Computed values

DFT-HSE06 gives interstitial Li in diamond cubic Si (Fd-3m) (in its lowest form at each charge) a change in defect formation energy at -1.5% volumetric strain under hydrostatic deformation, charge state +1, Fermi level at the VBM of 58 meV, a change in defect formation energy at +1.5% volumetric strain under hydrostatic deformation, charge state +1, Fermi level at the VBM of -56 meV, a strain-induced shift in formation energy under -2% in-plane biaxial strain on (001), q = +1, E<sub>F</sub> = E<sub>VBM</sub> of 196 meV, a strain-induced shift in formation energy under +2% in-plane biaxial strain on (001), q = +1, E<sub>F</sub> = E<sub>VBM</sub> of 79 meV, a strain-induced shift in formation energy for charge state q = +1 with E<sub>F</sub> at the valence band maximum, uniaxial stress along [110], ε = -1% of 96 meV and a strain-induced shift in formation energy for charge state q = +1 with E<sub>F</sub> at the valence band maximum, uniaxial stress along [110], ε = +1% of 18 meV. DFT-HSE06 gives Ag on Si's site in 4H-SiC (P63mc) (in its lowest form at each charge) (remark: not checked against measurements) a change in defect formation energy at -1.5% volumetric strain under hydrostatic deformation, charge state 0 of 192 meV, a change in defect formation energy at +1.5% volumetric strain under hydrostatic deformation, charge state 0 of -188 meV, a change in defect formation energy at -2% biaxial strain in the (001) plane for charge state 0 of 439 meV, a change in defect formation energy at +2% biaxial strain in the (001) plane for charge state 0 of -460 meV, a formation enthalpy change of the defect in charge state 0 with uniaxial loading along [100] to -1% strain, preferred orientation of 86 meV and a formation enthalpy change of the defect in charge state 0 with uniaxial loading along [100] to +1% strain, preferred orientation of -93 meV.